First-principles data

HfSn₂Se₆ (space group C2/m, no. 12), two-dimensional (2D) nanosheet, 1 ML by PBE+D3(BJ) → mean distance to the nearest neighbour 2.702 Å, height between the outermost atoms 3.212 Å, lattice constant a 3.796 Å, lattice constant b 19.82 Å
LaYAl₂O₆ (space group R32, no. 155), neutral yttrium on the lanthanum site, 40-atom supercell, referenced to the pure elements by revTPSS (remark: doubtful: it includes the strain energy of another functional's geometry) → defect formation energy -0.1 eV
HfNi₂Sb (space group P6₃/mmc, no. 194), niobium replacing hafnium, 25% Nb-doped by r²SCAN → lattice constant a 4.164 Å, lattice constant c 8.176 Å, mean distance from the doped site to its 14 nearest neighbours 2.884 Å, change in volume per atom -1.057 %
Co₂AlSi₂ (space group P3̄m1, no. 164), (0001) surface plane, film thickness 18.5 Å by PBE → work function 4.9 eV